First-principles data

[RPBE//r2SCAN+rVV10] a-SiO2, surface OH number density = 4.1 per nm², etch step (*O)3Si(OH) + HF(g) + HF(g) → (*O)2SiF(OH) + *OH + HF(g) (HF breaking the Si-O back bond, with a second HF as the proton's relay), starting geometry around one Si atom: Si-O bonds of 1.60, 1.63, 1.64 and 1.64 Å, in a cell of 1.45 nm² (remark: not checked against measurements; a better way to the gas may need less; one patch of a glass that a learned potential made; one site of one small amorphous model; the surface is metastable, as it has a lower form): desorption energy of the gaseous reaction product = 0.07 eV